Calculated properties

r²SCAN+rVV10 run on C11H9ClN4O4 in #2 finished: calculated E_g = 2.44 eV
r2SCAN run on SnIn3Pd4Ba2 in #115 finished: imaginary part of the dielectric constant due to interband transitions at 0.5 eV = 83, imaginary part of the dielectric constant due to interband transitions at 0.75 eV = 47, imaginary part of the dielectric constant due to interband transitions at 1 eV = 40, imaginary part of the dielectric constant due to interband transitions at 1.25 eV = 29, imaginary part of the dielectric constant due to interband transitions at 1.5 eV = 22, imaginary part of the dielectric constant due to interband transitions at 2 eV = 10
r2SCAN run on Ti8FeRh3 in P4/mmm finished: ρλ product along the least favorable axis = 51.4 ×10⁻¹⁶ Ω m², degree of spin polarization of the current = -1 %
r²SCAN+U run on PbIn2UBr8 in P-1 finished: electron density-of-states effective mass = 9.3 m0, electron effective density of states (Nc) at 300 K = 7.2e+20 cm^-3, gap to the next-higher conduction band in the same spin channel = 0.10 eV, separation between E_c↑ and E_c↓ = 0.99 eV, effective mass (holes) = 2.7 m0, hole density-of-states effective mass = 2.0 m0
r²SCAN+rVV10 run on CaSbS2I in #12 finished: electron effective mass = 0.47 m0
r2SCAN run on V4Ge2C in #55 finished: imaginary part of the dielectric constant due to interband transitions at 0.5 eV = 55, imaginary part of the dielectric constant due to interband transitions at 0.75 eV = 41, imaginary part of the dielectric constant due to interband transitions at 1 eV = 34, imaginary part of the dielectric constant due to interband transitions at 1.25 eV = 29, imaginary part of the dielectric constant due to interband transitions at 1.5 eV = 26, imaginary part of the dielectric constant due to interband transitions at 2 eV = 26
r2SCAN run on Ga2CuGeO6 in #1 finished: K/μ = 2.50, longitudinal wave speed c_L = 6.90 km/s, speed of sound (transverse waves) = 3.52 km/s, Debye sound velocity v_D = 3.95 km/s, Θ_D = 550 K, minimum lattice thermal conductivity = 1.7 W/(m K)
r²SCAN+rVV10 run on Cl2AsF6 in #12 finished: volume = 15.0 A^3/atom
r2SCAN run on KRbH2Cl4 in #97 finished: heat of formation = -1.44 eV per atom
r2SCAN run on Rb2IrAgH6 in P-3m1 finished: electron density-of-states effective mass = 1.9 m0, electron effective density of states (Nc) at 300 K = 6.6e+19 cm^-3, energy difference between the first and second conduction bands = 0.57 eV, effective mass (holes) = 12 m0, hole density-of-states effective mass = 29 m0, effective density of states in the valence band at 300 K = 3.8e+21 cm^-3
r2SCAN run on Al4Cu2HfSc in #38 finished: mean Bader charge on scandium atoms = 1.48 e, mean Bader charge on hafnium atoms = 1.24 e, mean Bader charge on copper atoms = -2.49 e, mean Bader charge on aluminum atoms = 0.57 e
r2SCAN run on AgBa2Si3 in #70 finished: stiffness coefficient c11 = 125 GPa, stiffness coefficient c12 = 27.7 GPa, stiffness coefficient c13 = 26.3 GPa, stiffness coefficient c22 = 125 GPa, stiffness coefficient c23 = 26.1 GPa, stiffness coefficient c33 = 90.2 GPa
r²SCAN+rVV10 run on AuEuSb in #194 finished: mean Bader charge on europium atoms = 1.39 e, mean Bader charge on gold atoms = -0.88 e, mean Bader charge on antimony atoms = -0.51 e
r²SCAN+rVV10 run on Au2IrBa8 in #12 finished: calculated E_g = 0.00 eV
r2SCAN run on Pt2RhCoLa6 in #146 finished: density = 7.70 g cm⁻³
r2SCAN run on Pt4TaZr in #12 finished: average volume of zirconium atoms by Bader partitioning = 11.9 Å3, average volume of tantalum atoms by Bader partitioning = 12.0 Å3, average volume of platinum atoms by Bader partitioning = 19.2 Å3